Calculated properties

Q: What does HSE06 hybrid DFT give for trigonal HfGa2Se4 (P-3m1)?
A: The calculated least direct gap is 1.88 eV.

Q: What does self-consistent phonons (a learned potential corrected by r²SCAN, on DFT's structure as the potential relaxed it when warm) give for cubic copper vanadium selenide (P-43m) (temperature: 300)?
A: The lowest static frequency in the superlattice at 300 K by SCPH in a potential corrected to r2SCAN is 40 cm⁻¹, the static frequency of the softest mode that doubles the cell at 300 K by SCPH in a potential corrected to r2SCAN is 40 cm⁻¹, the static frequency of the lowest optical mode at Γ at 300 K by SCPH in a potential corrected to r2SCAN is 73 cm⁻¹, the anharmonicity σ at 300 K by SCPH in a potential corrected to r2SCAN is 0.23, the volume at 300 K by SCPH in a potential corrected to r2SCAN is 22.01 Å³ per atom and the vibrational free energy at 300 K by SCPH in a potential corrected to r2SCAN is -22.4 meV per atom.

Q: What does r2SCAN meta-GGA give for tetragonal InCuPd2 (I4/mmm)?
A: The phonon-limited resistivity at 300 K along the best direction in r2SCAN is 2.47 μΩ cm, the ratio of the highest to the lowest resistivity by direction in r2SCAN is 1.85, the phonon-limited resistivity at 77 K by Ziman's formula in r2SCAN is 0.67 μΩ cm, the rise of the phonon-limited resistivity with temperature at 300 K in r2SCAN is 0.35 % per K, the Drude lifetime of the electrons at 300 K is 27.5 fs and the plasma energy in r2SCAN is 7.06 eV.

Task: estimate the r²SCAN+D4 result for ZnZrS2Cl2 (P-3m1).
Answer: magnetic moment 0.00 μB per atom

Q: What does r²SCAN, from the optical spectrum give for TlWO3 (Pm-3m)?
A: The plasma energy of the free electrons is 5.11 eV.

Task: estimate the r2SCAN meta-GGA result for tetragonal CaKP (P4/nmm).
Answer: formation energy -0.97 eV per atom

Q: What does r²SCAN+rVV10 give for orthorhombic HgBaO2 (P2_12_12)?
A: The magnetic moment is 0.00 μB per atom.

Task: estimate the HSE06 hybrid DFT result for triclinic Hg2BiPbF7 (P1).
Answer: calculated band gap 4.01 eV

Q: What does HSE06 hybrid DFT give for Ac3Cu3Sb4 (I-43d)?
A: The calculated least direct gap is 0.67 eV and the calculated band gap with spin-orbit coupling is 0.53 eV.

Task: estimate the HSE06 hybrid DFT result for rhombohedral InNaSe2 (R-3m).
Answer: calculated least direct gap 2.11 eV

Q: What does DFT-LDA give for tetragonal CaRbAs (P4/nmm)?
A: The volume is 32.3 Å³ per atom.

Task: estimate the GGA-PBE result for orthorhombic Rb2GeAs2 (Ibam).
Answer: formation energy -0.40 eV per atom